Relaxed structures from a DFT study of In on Hf's site near the interface of amorphous HfO2 on amorphous InGa3Zn2O8

They can include metastable forms and reference structures, such as a clean host or a free molecule. Learned potentials proposed many of the starting structures, and made any amorphous part.

A periodic cell (Ga30Hf39In11O160Zn20, net moment 1 μB), relaxed in r2SCAN:
260
Lattice="11 0 0 0 11 0 0 0 25.96" pbc="T T T"
O 6.31 8.37 0.025
Ga 0.9 4.844 0.202
O 0.644 1.314 0.375
Ga 1.836 9.34 0.553
O 4.529 5.73 0.724
O 4.293 10.98 0.662
O 0.583 8.016 0.82
O 3.475 8.445 0.904
Zn 4.779 1.88 0.988
O 10.297 5.821 0.959
In 9.744 2.431 1.095
O 7.713 9.939 1.348
Zn 7.296 0.84 1.732
O 1.852 5.495 1.698
O 7.194 5.859 1.721
Zn 7.097 7.957 1.804
In 9.802 9.806 1.842
O 1.05 10.347 1.937
Ga 1.412 1.283 2.125
O 6.227 2.613 2.146
Zn 5.723 4.564 2.081
Ga 4.518 9.764 2.089
O 3.168 2.015 2.177
Ga 0.526 6.763 2.287
O 9.062 7.763 2.344
O 0.598 3.021 2.385
O 9.353 0.855 2.478
Ga 8.91 5.602 2.541
In 3.485 6.758 2.454
O 8.906 3.716 2.558
Zn 2.646 3.826 2.702
O 5.241 8.07 2.861
O 5.784 0.051 2.982
O 1.727 7.85 3.167
O 4.253 4.894 3.374
O 3.361 10.158 3.477
Zn 7.561 2.863 3.63
O 10.604 5.786 3.573
Zn 4.067 1.004 3.704
Ga 1.522 9.661 3.731
Ga 0.175 4.056 3.888
O 10.309 9.638 3.994
O 1.185 0.752 4.058
O 8.185 6.04 4.3
In 10.094 0.796 4.506
In 9.064 7.944 4.497
Ga 6.756 10.649 4.473
O 1.91 4.248 4.567
Ga 5.452 7.88 4.713
O 7.107 8.883 4.691
O 8.027 0.976 4.935
O 3.476 6.888 4.874
O 10.236 2.962 5.032
O 6.611 3.552 5.105
Ga 3.475 5.04 5.157
O 3.696 1.977 5.26
Ga 7.216 5.185 5.561
O 1.623 9.326 5.588
O 5.9 6.438 5.72
O 5.872 0.249 5.97
In 1.907 1.274 6.007
Ga 2.752 8.021 6.108
Zn 5.072 2.896 6.178
O 4.566 8.697 6.326
O 10.822 0.342 6.548
O 9.728 7.91 6.463
Zn 0.011 9.329 6.666
Ga 7.47 1.116 6.766
Ga 10.424 3.402 6.803
O 4.086 4.53 6.832
Ga 4.727 10.389 7.093
O 1.053 2.681 7.299
O 7.922 5.188 7.29
O 10.511 5.156 7.277
O 3.023 0.036 7.384
Zn 5.633 7.237 7.41
O 6.319 2.319 7.579
O 9.088 2.313 7.586
Ga 9.099 6.621 7.62
O 2.005 7.45 7.687
O 8.321 10.76 7.783
Ga 9.947 0.615 8.221
O 7.385 7.651 8.226
Zn 0.9 5.9 8.254
O 0.357 9.858 8.649
O 5.775 10.4 8.587
In 7.679 3.605 8.705
Ga 4.196 4.676 8.761
Ga 7.427 9.427 8.844
O 4.519 6.67 8.876
Ga 2.174 10.365 8.886
Zn 1.733 2.678 9.016
O 3.747 2.878 9.113
Zn 5.496 1.498 9.163
O 10.173 6.916 9.208
Ga 2.82 7.412 9.421
O 3.441 9.194 9.537
O 5.984 4.632 9.561
O 2.335 5.491 9.564
O 1.935 0.799 9.967
Ga 10.683 8.722 10.005
O 9.934 1.016 10.057
O 7.171 2.05 10.109
O 8.906 9.358 10.124
In 6.326 6.642 10.157
O 8.816 4.174 10.481
O 6.387 8.831 10.478
O 1.314 7.883 10.575
Ga 9.529 5.879 10.679
Ga 4.829 9.881 10.668
O 4.83 0.698 10.751
O 1.11 3.177 10.752
Ga 8.313 0.911 10.987
In 3.348 2.057 11.137
Zn 0.524 0.482 11.2
O 8.135 6.885 11.189
Ga 1.825 4.867 11.37
Zn 7.25 3.46 11.64
O 3.506 4.082 11.646
O 10.966 5.353 11.66
Ga 7.909 8.816 11.688
O 0.039 9.634 11.834
O 5.139 6.639 11.865
In 10.318 3.107 12.046
O 7.645 10.689 12.188
O 4.424 9.346 12.368
O 8.412 2.062 12.495
Ga 4.768 5.023 12.516
Ga 1.102 8.087 12.474
O 2.059 6.375 12.777
O 2.901 1.053 12.879
O 0.085 1.287 12.924
O 6.074 3.866 13.035
Zn 5.643 8.052 13.156
O 1.23 3.756 13.347
O 10.554 7.444 13.385
O 7.546 8.267 13.391
Zn 10.286 10.438 13.44
Zn 3.401 10.277 13.594
O 9.601 4.251 13.717
Hf 0.181 5.535 13.823
O 2.074 8.665 14.038
Hf 7.39 0.849 14.052
Hf 1.761 2.044 14.141
O 4.205 5.268 14.298
Zn 8.941 7.553 14.513
Hf 3.112 6.937 14.646
O 8.807 10.687 14.734
O 5.715 1.896 14.861
O 4.875 7.9 14.926
O 0.248 10.511 15.11
Hf 5.332 3.842 15.155
O 6.104 10.501 15.155
O 8.523 2.148 15.296
O 1.598 5.699 15.299
O 2.987 10.874 15.399
O 3.167 2.834 15.474
O 7.043 4.948 15.557
O 9.998 5.926 15.568
Hf 8.881 4.152 15.674
O 0.65 1.908 15.83
Hf 9.929 0.819 16.094
Hf 1.506 9.437 16.139
Hf 4.701 0.655 16.244
O 7.985 7.779 16.171
Hf 6.196 8.781 16.3
O 2.637 7.673 16.557
O 10.945 8.061 16.773
O 10.929 4.028 16.951
Hf 0.58 6.134 16.99
O 5.299 3.997 17.149
Hf 1.863 2.962 17.171
O 4.713 9.8 17.353
O 10.001 10.379 17.548
O 8.395 4.322 17.646
O 5.426 7.256 17.571
O 6.001 1.216 17.675
Hf 6.771 5.644 17.777
Hf 9.062 8.48 17.804
O 3.478 1.77 17.856
O 9.524 1.837 17.87
O 7.353 9.569 17.91
O 2.147 10.028 17.917
O 2.136 4.831 17.983
Hf 3.645 8.247 18.309
O 1.045 1.781 18.645
O 8.181 6.822 18.716
Hf 5.272 2.818 18.845
Hf 10.009 3.641 18.814
O 10.753 5.755 18.865
O 1.767 7.536 19.124
Hf 10.137 0.462 19.253
In 6.528 10.992 19.325
Hf 2.688 0.5 19.357
O 5.974 4.898 19.436
O 3.911 6.47 19.586
O 10.13 8.358 19.576
O 6.953 2.268 19.846
Hf 1.732 5.576 19.878
O 4.622 1.02 20.049
O 3.53 9.474 20.013
O 8.812 4.521 20.178
O 0.813 10.738 20.19
O 8.524 10.765 20.186
O 0.684 3.917 20.323
O 4.13 3.475 20.421
Hf 9.443 6.451 20.434
O 9.83 2.12 20.484
Hf 0.885 8.744 20.572
O 6.247 9.771 21.083
O 2.346 1.613 21.163
Hf 4.795 5.301 21.201
O 0.389 6.727 21.305
Hf 7.729 3.252 21.36
O 8.116 7.664 21.367
Hf 0.544 2.319 21.55
O 2.738 5.701 21.635
Hf 4.463 9.068 21.841
Hf 8.178 9.615 21.865
Hf 4.23 2.011 21.987
O 6.661 4.868 21.999
O 5.341 7.173 22.006
O 10.341 9.434 21.997
O 2.308 8.451 22.094
O 9.121 5.591 22.432
O 6.25 2.153 22.536
O 4.218 10.972 22.523
O 4.236 3.994 22.891
O 8.759 2.758 23.045
Hf 7.274 6.645 22.953
O 0.509 3.497 23.144
Hf 1.664 6.785 23.061
O 0.444 0.942 23.242
O 8.729 10.744 23.541
O 7.286 8.657 23.557
Hf 10.729 10.152 23.797
Hf 9.661 4.389 23.939
O 3.192 1.718 24.044
O 0.395 8.193 23.997
O 4.313 8.919 24.008
Hf 7.125 2.174 24.43
O 3.138 6.348 24.373
O 0.353 5.784 24.517
O 5.831 5.95 24.472
Hf 3.944 10.856 24.551
O 6.091 0.281 24.69
Hf 1.293 2.182 24.67
O 8.557 6.467 24.71
Hf 4.162 4.469 24.794
O 1.928 10.279 24.949
O 8.047 3.889 25.136
Hf 7.529 9.945 25.179
Hf 4.664 7.451 25.345
O 5.435 2.99 25.408
Hf 10.233 7.337 25.41
O 2.359 3.821 25.493
O 9.644 9.386 25.546
O 10.709 3.489 25.55
Zn 7.219 5.469 25.826
O 8.221 1.235 25.913

A periodic cell (Ga30Hf39In11O160Zn20, charge +1), relaxed in r2SCAN:
260
Lattice="11 0 0 0 11 0 0 0 25.96" pbc="T T T"
O 6.3 8.389 0.026
Ga 0.857 4.856 0.234
O 0.605 1.319 0.37
Ga 1.811 9.337 0.558
O 4.507 5.742 0.738
O 4.269 10.994 0.666
O 0.611 7.968 0.78
O 3.459 8.461 0.92
Zn 4.744 1.895 0.994
O 10.257 5.824 0.98
In 9.692 2.443 1.088
O 7.676 9.957 1.366
Zn 7.25 0.856 1.742
O 1.823 5.498 1.726
O 7.172 5.877 1.727
Zn 7.08 7.969 1.809
In 9.768 9.842 1.854
O 1.006 10.345 1.93
Ga 1.375 1.295 2.117
Zn 5.704 4.58 2.104
Ga 4.492 9.775 2.095
O 3.131 2.024 2.173
O 6.197 2.623 2.151
Ga 0.492 6.777 2.295
O 9.065 7.793 2.328
O 0.562 3.032 2.377
O 9.314 0.879 2.482
Ga 8.889 5.601 2.539
In 3.451 6.771 2.469
O 8.87 3.721 2.561
Zn 2.625 3.833 2.709
O 5.218 8.08 2.864
O 5.752 0.061 2.998
O 1.687 7.869 3.174
O 4.229 4.901 3.382
O 3.326 10.171 3.473
Zn 7.537 2.862 3.636
O 10.577 5.795 3.586
Zn 4.037 1.014 3.694
Ga 1.491 9.677 3.735
Ga 0.158 4.067 3.884
O 10.285 9.663 4.01
O 1.159 0.765 4.05
O 8.155 6.068 4.285
In 10.07 0.819 4.507
In 9.049 7.959 4.487
Ga 6.732 10.657 4.482
O 1.888 4.24 4.58
Ga 5.437 7.891 4.709
O 7.091 8.892 4.692
O 8.004 0.987 4.942
O 3.447 6.894 4.872
O 10.216 2.978 5.032
O 6.594 3.569 5.103
Ga 3.45 5.046 5.162
O 3.687 1.983 5.254
Ga 7.196 5.204 5.547
O 1.612 9.346 5.598
O 5.874 6.447 5.718
O 5.869 0.242 6
In 1.895 1.288 5.995
Ga 2.73 8.027 6.108
Zn 5.061 2.905 6.166
O 4.546 8.706 6.328
O 10.806 0.356 6.545
O 9.714 7.919 6.456
Zn 10.985 9.347 6.644
Ga 7.459 1.119 6.773
Ga 10.421 3.409 6.8
O 4.069 4.53 6.834
Ga 4.709 10.39 7.109
O 1.043 2.683 7.302
O 7.915 5.208 7.272
O 10.504 5.156 7.303
O 3.015 0.067 7.385
Zn 5.628 7.264 7.399
O 6.309 2.334 7.573
O 9.081 2.318 7.579
Ga 9.111 6.621 7.606
O 1.998 7.436 7.688
O 8.308 10.77 7.807
Ga 9.943 0.628 8.216
O 7.382 7.654 8.241
Zn 0.908 5.89 8.265
O 0.341 9.875 8.644
O 5.754 10.383 8.619
In 7.687 3.621 8.671
Ga 4.199 4.689 8.751
O 4.523 6.669 8.861
Ga 7.439 9.428 8.859
Ga 2.153 10.377 8.866
Zn 1.736 2.695 9.012
O 3.745 2.896 9.125
Zn 5.48 1.555 9.16
O 10.165 6.94 9.206
Ga 2.826 7.412 9.415
O 3.429 9.2 9.485
O 5.994 4.63 9.571
O 2.34 5.494 9.593
O 1.937 0.806 9.966
Ga 10.69 8.73 9.998
O 9.929 1.032 10.054
O 7.183 2.067 10.091
In 6.347 6.65 10.127
O 8.92 9.368 10.159
O 8.835 4.202 10.445
O 6.403 8.832 10.493
O 1.316 7.894 10.569
Ga 4.843 9.909 10.566
O 1.081 3.185 10.746
Ga 9.523 5.913 10.67
O 4.853 0.725 10.751
Ga 8.31 0.922 10.979
In 3.339 2.03 11.135
Zn 0.506 0.511 11.183
O 8.126 6.898 11.232
Ga 1.813 4.852 11.393
Zn 7.255 3.487 11.561
O 3.496 4.039 11.681
O 10.947 5.391 11.673
Ga 7.909 8.836 11.715
O 5.058 6.637 11.774
O 0.096 9.671 11.854
In 10.293 3.15 12.026
O 7.631 10.714 12.19
O 4.383 9.36 12.259
O 8.419 2.098 12.476
Ga 4.767 5.021 12.464
Ga 1.137 8.119 12.457
O 2.059 6.39 12.781
O 2.897 1.062 12.916
O 0.099 1.319 12.924
O 6.206 4.042 12.993
Zn 5.59 8.056 12.995
O 1.256 3.847 13.293
O 10.559 7.516 13.397
O 7.473 8.293 13.426
Zn 3.477 10.303 13.55
Zn 10.437 10.442 13.501
O 9.658 4.26 13.77
Hf 0.159 5.607 13.826
Hf 7.446 0.872 14.034
O 2.127 8.654 14.028
Hf 1.722 2.136 14.076
O 4.242 5.239 14.288
Zn 8.929 7.63 14.51
Hf 3.108 6.876 14.619
O 8.892 10.717 14.669
O 5.805 2.037 14.785
O 4.86 7.906 14.793
Hf 5.606 4.013 15.085
O 0.329 10.503 15.248
O 6.145 10.614 15.221
O 8.568 2.17 15.305
O 1.604 5.646 15.285
O 3.279 10.685 15.438
O 3.18 2.614 15.493
O 7.21 5.102 15.573
O 10.01 6.029 15.62
O 0.605 1.974 15.756
Hf 9.032 4.173 15.756
Hf 9.93 0.819 16.098
Hf 6.129 8.744 16.093
Hf 1.736 9.444 16.093
Hf 4.71 0.963 16.174
O 8.036 8.162 16.18
O 2.723 7.591 16.564
O 0.118 8.073 16.786
O 10.929 4.049 16.95
Hf 0.731 6.109 17.05
O 5.363 3.98 17.078
Hf 1.856 2.934 17.152
O 5.442 7.153 17.405
O 4.836 9.756 17.5
O 9.632 10.326 17.543
O 5.961 1.254 17.687
O 8.396 4.267 17.677
Hf 9.393 8.325 17.718
Hf 6.781 5.631 17.83
O 3.488 1.836 17.885
O 9.56 1.808 17.875
O 2.263 10.067 17.869
O 2.15 4.805 17.991
O 6.187 9.542 18.11
Hf 3.66 8.013 18.44
O 1.053 1.746 18.567
O 8.201 6.869 18.642
Hf 5.242 2.892 18.85
Hf 10.017 3.629 18.842
O 10.707 5.776 18.828
O 1.679 7.511 19.027
Hf 10.055 0.399 19.267
Hf 2.658 0.512 19.338
In 6.411 0.159 19.544
O 6.021 4.833 19.456
O 3.829 6.411 19.64
O 10.133 8.39 19.588
O 6.914 2.271 19.866
Hf 1.765 5.608 19.937
O 3.487 9.404 20.022
O 4.551 1.056 20.085
O 0.796 10.695 20.078
O 8.411 10.688 20.117
O 8.823 4.512 20.201
O 0.667 3.916 20.282
O 4.083 3.506 20.434
Hf 9.431 6.456 20.446
O 9.836 2.054 20.462
Hf 0.919 8.738 20.581
O 2.277 1.626 21.152
Hf 4.715 5.341 21.211
O 6.21 9.838 21.241
O 0.372 6.736 21.276
O 8.073 7.667 21.339
Hf 7.634 3.325 21.377
Hf 0.5 2.354 21.57
O 2.638 5.613 21.747
Hf 4.411 9.075 21.886
Hf 8.159 9.604 21.889
Hf 4.149 2.046 22.025
O 6.597 4.91 22.016
O 5.306 7.197 22.026
O 10.347 9.498 21.959
O 2.276 8.429 22.124
O 9.092 5.622 22.427
O 6.185 2.167 22.529
O 4.111 10.991 22.53
O 4.208 4.006 22.921
O 8.692 2.809 23.021
Hf 7.25 6.66 22.968
Hf 1.62 6.757 23.108
O 0.42 0.968 23.245
O 0.452 3.534 23.154
O 8.721 10.753 23.544
O 7.339 8.641 23.59
Hf 10.714 10.167 23.799
Hf 9.608 4.42 23.965
O 0.294 8.185 23.967
O 4.299 8.937 24.029
O 3.146 1.744 24.061
Hf 7.071 2.175 24.427
O 3.108 6.378 24.407
O 0.312 5.794 24.549
O 5.808 5.965 24.485
Hf 3.899 10.873 24.562
O 6.054 0.282 24.667
Hf 1.246 2.216 24.68
O 8.541 6.405 24.718
Hf 4.127 4.489 24.819
O 1.889 10.262 24.943
O 8.017 3.859 25.174
Hf 7.511 9.978 25.201
O 5.397 2.995 25.411
Hf 10.183 7.36 25.43
Hf 4.649 7.467 25.37
O 2.318 3.844 25.507
O 10.667 3.503 25.557
O 9.63 9.41 25.574
Zn 7.179 5.447 25.841
O 8.172 1.214 25.901

A periodic cell (Ga30Hf39In11O160Zn20, charge +1), relaxed in r2SCAN:
260
Lattice="11 0 0 0 11 0 0 0 25.96" pbc="T T T"
O 6.33 8.391 0.022
Ga 0.878 4.859 0.236
O 0.618 1.315 0.366
Ga 1.832 9.336 0.562
O 4.523 5.746 0.749
O 4.285 10.995 0.667
O 0.637 7.961 0.77
O 3.479 8.464 0.926
Zn 4.761 1.897 1.002
O 10.278 5.829 0.975
In 9.703 2.448 1.089
O 7.698 9.955 1.375
O 1.839 5.5 1.731
O 7.188 5.879 1.731
Zn 7.27 0.86 1.752
Zn 7.098 7.968 1.813
In 9.787 9.842 1.861
O 1.02 10.345 1.928
Ga 1.385 1.297 2.118
Zn 5.719 4.583 2.114
Ga 4.507 9.778 2.1
O 3.143 2.024 2.173
O 6.214 2.626 2.155
Ga 0.503 6.778 2.294
O 9.085 7.79 2.336
O 0.572 3.033 2.373
O 9.328 0.883 2.482
Ga 8.903 5.606 2.549
In 3.462 6.773 2.48
O 8.882 3.725 2.562
Zn 2.638 3.833 2.711
O 5.234 8.082 2.865
O 5.765 0.064 2.996
O 1.694 7.876 3.17
O 4.24 4.9 3.386
O 3.338 10.174 3.474
Zn 7.553 2.866 3.646
O 10.59 5.795 3.585
Zn 4.047 1.016 3.699
Ga 1.501 9.684 3.736
Ga 0.167 4.065 3.884
O 1.169 0.769 4.048
O 10.295 9.668 4.01
O 8.166 6.069 4.295
In 10.079 0.823 4.509
In 9.06 7.963 4.492
Ga 6.742 10.663 4.483
O 1.896 4.237 4.578
Ga 5.452 7.899 4.71
O 7.104 8.898 4.691
O 8.01 0.995 4.938
O 3.449 6.893 4.867
O 10.219 2.981 5.03
O 6.6 3.574 5.106
Ga 3.456 5.046 5.162
O 3.694 1.992 5.252
Ga 7.201 5.208 5.556
O 1.618 9.352 5.595
O 5.879 6.452 5.717
O 5.872 0.249 5.994
In 1.9 1.302 5.995
Ga 2.732 8.029 6.1
Zn 5.066 2.91 6.171
O 4.548 8.711 6.318
O 10.81 0.364 6.54
O 9.719 7.928 6.458
Zn 10.995 9.352 6.648
Ga 7.466 1.127 6.772
Ga 10.416 3.415 6.8
O 4.073 4.536 6.832
Ga 4.71 10.395 7.101
O 1.042 2.693 7.298
O 7.909 5.21 7.286
O 10.498 5.164 7.292
O 3.018 0.076 7.381
Zn 5.622 7.269 7.398
O 6.311 2.334 7.575
O 9.078 2.325 7.581
Ga 9.103 6.63 7.604
O 1.99 7.444 7.676
O 8.311 10.774 7.803
Ga 9.946 0.63 8.214
O 7.377 7.662 8.233
Zn 0.896 5.899 8.261
O 0.34 9.895 8.641
O 5.757 10.384 8.608
In 7.678 3.62 8.691
Ga 4.19 4.698 8.75
O 4.514 6.681 8.859
Ga 7.434 9.432 8.859
Ga 2.155 10.398 8.869
Zn 1.732 2.714 9.013
O 3.742 2.903 9.12
Zn 5.495 1.528 9.152
O 10.154 6.95 9.197
Ga 2.813 7.422 9.403
O 3.424 9.209 9.477
O 5.978 4.63 9.563
O 2.333 5.503 9.578
O 1.951 0.83 9.968
Ga 10.685 8.75 9.994
O 9.926 1.039 10.051
O 7.177 2.059 10.1
In 6.337 6.645 10.119
O 8.907 9.377 10.158
O 8.792 4.208 10.479
O 6.384 8.828 10.496
O 1.31 7.904 10.553
Ga 4.827 9.901 10.58
O 4.856 0.715 10.744
O 1.037 3.221 10.719
Ga 9.499 5.92 10.656
Ga 8.307 0.905 10.973
In 3.373 2.054 11.121
Zn 0.515 0.561 11.179
O 8.112 6.909 11.217
Ga 1.786 4.875 11.382
Zn 7.224 3.455 11.617
O 3.458 4.057 11.69
O 10.928 5.437 11.654
Ga 7.898 8.827 11.72
O 5.102 6.587 11.794
O 0.107 9.695 11.81
In 10.277 3.162 12.016
O 7.619 10.702 12.187
O 4.347 9.352 12.268
Ga 1.131 8.139 12.446
O 8.422 2.071 12.477
Ga 4.772 4.984 12.496
O 2.031 6.411 12.759
O 2.939 1.122 12.918
O 0.12 1.359 12.928
O 6.06 3.818 13.044
Zn 5.586 8.052 12.974
O 1.183 3.882 13.271
O 10.543 7.564 13.395
O 7.472 8.27 13.431
Zn 10.433 10.458 13.442
Zn 3.426 10.324 13.544
O 9.568 4.303 13.709
Hf 0.094 5.633 13.799
Hf 7.445 0.868 14.032
O 2.11 8.672 14.027
Hf 1.769 2.206 14.065
O 4.222 5.266 14.28
Hf 3.062 6.879 14.593
Zn 8.954 7.726 14.556
O 8.909 10.722 14.644
O 4.836 7.871 14.753
O 5.763 1.887 14.936
O 0.359 10.504 15.141
Hf 5.329 3.835 15.174
O 6.217 10.476 15.158
O 8.578 2.164 15.269
O 1.541 5.698 15.254
O 3.162 2.96 15.438
O 3.19 10.76 15.42
O 7.039 4.97 15.59
O 9.938 6.011 15.593
Hf 8.889 4.184 15.671
O 0.725 1.947 15.765
Hf 10.011 0.837 16.019
Hf 6.085 8.617 16.066
Hf 1.678 9.432 16.114
O 8.039 8.202 16.231
Hf 4.858 0.565 16.29
O 2.731 7.62 16.546
O 0.059 8.062 16.826
O 10.955 4.046 16.917
Hf 0.641 6.102 17.011
Hf 1.937 2.976 17.129
O 5.311 3.968 17.177
O 5.011 9.689 17.399
O 5.524 7.161 17.475
O 9.999 10.375 17.48
O 8.416 4.266 17.649
O 6.055 1.169 17.771
O 3.531 1.785 17.833
O 9.635 1.854 17.794
Hf 6.788 5.555 17.842
Hf 9.296 8.418 17.828
O 2.349 10.027 17.875
O 2.16 4.842 17.953
Hf 3.713 8.085 18.399
O 1.097 1.676 18.556
O 8.237 6.795 18.645
Hf 10.048 3.647 18.793
Hf 5.274 2.833 18.889
O 10.755 5.75 18.854
O 7.877 9.695 18.935
Hf 10.354 0.502 19.117
O 1.739 7.572 19.105
Hf 2.72 0.476 19.333
In 6.318 0.06 19.524
O 6.107 4.747 19.508
O 3.879 6.409 19.599
O 10.156 8.3 19.641
O 6.941 2.168 19.927
Hf 1.806 5.627 19.896
O 8.601 10.553 19.931
O 3.724 9.44 19.984
O 4.554 1.07 20.103
O 0.924 10.629 20.09
O 0.718 3.889 20.246
O 8.862 4.455 20.2
O 9.89 1.967 20.448
O 4.104 3.501 20.438
Hf 9.448 6.413 20.45
Hf 0.885 8.695 20.629
O 2.292 1.621 21.157
Hf 4.73 5.35 21.187
O 0.387 6.691 21.318
O 6.305 9.895 21.265
Hf 7.621 3.323 21.372
O 8.106 7.647 21.361
Hf 0.526 2.373 21.567
O 2.673 5.619 21.722
Hf 4.447 9.068 21.894
Hf 8.203 9.567 21.935
Hf 4.149 2.056 22.05
O 6.592 4.909 22.041
O 5.349 7.209 22.02
O 10.36 9.518 21.983
O 2.35 8.414 22.092
O 9.09 5.588 22.424
O 4.147 10.986 22.534
O 6.178 2.179 22.557
O 4.203 4.011 22.928
O 8.698 2.806 23.008
Hf 7.271 6.634 22.977
Hf 1.662 6.744 23.101
O 0.468 3.543 23.159
O 0.44 0.976 23.256
O 7.394 8.636 23.596
O 8.744 10.76 23.555
Hf 10.752 10.18 23.828
Hf 9.627 4.405 23.963
O 0.339 8.191 23.953
O 4.326 8.932 24.041
O 3.164 1.738 24.065
Hf 7.085 2.17 24.428
O 3.143 6.375 24.407
O 0.344 5.793 24.541
O 5.836 5.962 24.501
Hf 3.923 10.867 24.566
O 6.075 0.273 24.671
Hf 1.265 2.221 24.686
O 8.573 6.392 24.717
Hf 4.15 4.489 24.824
O 1.906 10.26 24.944
O 8.046 3.843 25.184
Hf 7.539 9.987 25.218
O 5.418 2.992 25.416
Hf 10.219 7.356 25.415
Hf 4.674 7.463 25.388
O 2.341 3.846 25.512
O 10.689 3.504 25.562
O 9.662 9.409 25.577
Zn 7.214 5.436 25.849
O 8.187 1.199 25.905
